DFT results

1. CuLaS₃ (P2₁, monoclinic): DFT-r2SCAN elastic shear modulus 21 GPa, modulus of elasticity 57 GPa
2. willemite (zinc silicate): DFT-r2SCAN elastic shear modulus 36 GPa, modulus of elasticity 99 GPa
3. Cu16MnFe7Sn8Se32 (I-42m): DFT-r2SCAN elastic shear modulus 24 GPa, modulus of elasticity 64 GPa
4. B1 yttrium monotelluride: DFT-r2SCAN elastic shear modulus 26 GPa, modulus of elasticity 69 GPa
5. Ni3Pt2 (P-1): DFT-r2SCAN elastic shear modulus 86 GPa, modulus of elasticity 227 GPa
6. InMgLiSe₃ (Cm, monoclinic): r2SCAN+rVV10 elastic shear modulus 15 GPa, modulus of elasticity 40 GPa
7. Bi₇Al₈WB₁₆O₄₈ (C2, monoclinic): DFT-r2SCAN elastic shear modulus 21 GPa, modulus of elasticity 52 GPa
8. Y16TaMo15O48 (P-1): r2SCAN+U elastic shear modulus 70 GPa, modulus of elasticity 187 GPa
9. MgPtO3 (R3c): DFT-r2SCAN elastic shear modulus 95 GPa, modulus of elasticity 247 GPa
10. Al₅Cu₃Sr (Pnma, orthorhombic): DFT-r2SCAN elastic shear modulus 50 GPa, modulus of elasticity 127 GPa
11. Ba2MnO4 (I4/mmm): r2SCAN+U elastic shear modulus 57 GPa, modulus of elasticity 145 GPa
12. TaPd5 (Cmmm): DFT-r2SCAN elastic shear modulus 80 GPa, modulus of elasticity 211 GPa
13. Tl₃Th (Pm3̄m, cubic): DFT-r2SCAN elastic shear modulus 26 GPa, modulus of elasticity 70 GPa
14. GaZr₃C₄ (Pm3̄m, cubic): DFT-r2SCAN elastic shear modulus 130 GPa, modulus of elasticity 323 GPa
15. BaSr7Mn2Ti6O24 (Amm2): r2SCAN+U elastic shear modulus 118 GPa, modulus of elasticity 291 GPa
16. Al₄Co₅Ge (P4/mmm, tetragonal): DFT-r2SCAN elastic shear modulus 111 GPa, modulus of elasticity 276 GPa